compound  space group  method  result
NH4Cl  P63mc, no. 186  r²SCAN+rVV10  nearest neighbours (N–H) 1.03 Å; nearest neighbours (H–Cl) 2.14 Å
MgNa4F6  R-3c, no. 167  r2SCAN  nearest neighbours (Mg–F) 1.96 Å; nearest neighbours (Na–F) 2.26 Å
La6SiSe2S3  C2/m  r²SCAN+rVV10  nearest neighbours (La–S) 2.92 Å; nearest neighbours (La–Si) 2.98 Å; nearest neighbours (La–Se) 3.05 Å
C6H18N2O6S2Zn  C2/c, no. 15  r²SCAN+rVV10  nearest neighbours (N–H) 1.04 Å; nearest neighbours (H–C) 1.09 Å; nearest neighbours (O–S) 1.52 Å; nearest neighbours (Zn–O) 1.93 Å
C4H7Cl3O  P21/c  r²SCAN+rVV10  nearest neighbours (C–H) 1.09 Å; nearest neighbours (C–O) 1.22 Å; nearest neighbours (C–Cl) 1.77 Å
Pb2YUO8  Cmmm  r2SCAN  nearest neighbours (U–O) 2.06 Å; nearest neighbours (Pb–O) 2.19 Å; nearest neighbours (Y–O) 2.23 Å
LaY8  Fmm2  r2SCAN  nearest neighbours (Y–Y) 3.52 Å; nearest neighbours (La–Y) 3.58 Å
Ba4GaN  C2/m  r²SCAN+rVV10  nearest neighbours (Ga–Ga) 2.47 Å; nearest neighbours (Ba–N) 2.66 Å
Ca11Sb10  I4/mmm, no. 139  r²SCAN+rVV10  nearest neighbours (Sb–Sb) 2.94 Å; nearest neighbours (Ca–Sb) 2.95 Å
RuYGeH  P4/nmm, no. 129  r2SCAN  nearest neighbours (Y–H) 2.35 Å; nearest neighbours (Ru–Ge) 2.44 Å
Tl3SbO7  Cmcm, no. 63  r2SCAN  nearest neighbours (Sb–O) 1.95 Å; nearest neighbours (Tl–O) 2.20 Å
AsSAt  P21/c, no. 14  r²SCAN+rVV10  nearest neighbours (As–S) 2.27 Å; nearest neighbours (As–At) 2.76 Å
PmCeCl5  P21/m, no. 11  r²SCAN+U  nearest neighbours (Pm–Cl) 2.80 Å; nearest neighbours (Ce–Cl) 2.87 Å
Mg9SrBa2  R-3m, no. 166  r2SCAN  nearest neighbours (Mg–Mg) 3.10 Å; nearest neighbours (Sr–Mg) 3.72 Å; nearest neighbours (Ba–Mg) 3.78 Å
Tl2Cu3Se4O12  P-1, no. 2  r²SCAN+U  nearest neighbours (Se–O) 1.64 Å; nearest neighbours (Cu–O) 1.92 Å; nearest neighbours (Tl–O) 2.78 Å
ScK3Sb2O6  P-3m1, no. 164  r2SCAN  nearest neighbours (Sb–O) 1.93 Å; nearest neighbours (Sc–O) 2.12 Å; nearest neighbours (K–O) 2.81 Å
GdKTeSe  R3m, no. 160  r²SCAN+rVV10  nearest neighbours (Gd–Se) 2.93 Å; nearest neighbours (Gd–Te) 3.10 Å; nearest neighbours (K–Se) 3.32 Å
Sn2VF8  C2/m  r²SCAN+U+rVV10  nearest neighbours (V–F) 1.77 Å; nearest neighbours (Sn–F) 2.19 Å
Li2MnIrO6  C2  r²SCAN+U  nearest neighbours (Mn–O) 1.89 Å; nearest neighbours (Ir–O) 1.91 Å; nearest neighbours (Li–O) 1.96 Å
SrAuGa6  P4/mmm  r2SCAN  nearest neighbours (Ga–Ga) 2.49 Å; nearest neighbours (Au–Ga) 2.65 Å; nearest neighbours (Sr–Ga) 3.42 Å
IrRu2Fe  Pnma, no. 62  r2SCAN  nearest neighbours (Fe–Ru) 2.61 Å; nearest neighbours (Ru–Ir) 2.65 Å
Tl2SeS4  C2/m  r²SCAN+rVV10  nearest neighbours (S–S) 2.06 Å; nearest neighbours (Se–S) 2.55 Å; nearest neighbours (Tl–S) 3.17 Å
Rh2NbMg  Fm-3m, no. 225  r2SCAN  nearest neighbours (Mg–Rh) 2.71 Å; nearest neighbours (Nb–Rh) 2.71 Å
MnCoAlSi  Pmmm  r2SCAN  nearest neighbours (Co–Al) 2.42 Å; nearest neighbours (Mn–Si) 2.42 Å
Tl2MnZr2S6  C2/m  r²SCAN+rVV10  nearest neighbours (Zr–S) 2.57 Å; nearest neighbours (Mn–S) 2.59 Å; nearest neighbours (Tl–S) 3.15 Å
Ir3Rh4Co2  C2/m, no. 12  r2SCAN  nearest neighbours (Co–Rh) 2.60 Å; nearest neighbours (Co–Ir) 2.62 Å; nearest neighbours (Rh–Ir) 2.64 Å
TaCuZn2  P4mm  r2SCAN  nearest neighbours (Cu–Zn) 2.52 Å; nearest neighbours (Zn–Zn) 2.65 Å; nearest neighbours (Ta–Cu) 2.74 Å
Ti3TaC2As2  P3m1  r2SCAN  nearest neighbours (Ti–C) 2.18 Å; nearest neighbours (Ta–C) 2.21 Å; nearest neighbours (Ti–As) 2.60 Å
TiHf2MgN4  Imma, no. 74  r2SCAN  nearest neighbours (Ti–N) 2.19 Å; nearest neighbours (Hf–N) 2.20 Å; nearest neighbours (Mg–N) 2.20 Å
C12H15ClFN  P21  r²SCAN+rVV10  nearest neighbours (H–N) 1.05 Å; nearest neighbours (C–H) 1.07 Å; nearest neighbours (C–C) 1.20 Å; nearest neighbours (C–F) 1.35 Å; nearest neighbours (H–Cl) 2.04 Å
GaZn3La  I4mm, no. 107  r2SCAN  nearest neighbours (Zn–Ga) 2.49 Å; nearest neighbours (Zn–Zn) 2.54 Å; nearest neighbours (La–Ga) 3.28 Å
BaGeS2  Pmc21, no. 26  r²SCAN+rVV10  nearest neighbours (Ge–S) 2.26 Å; nearest neighbours (Ba–S) 3.12 Å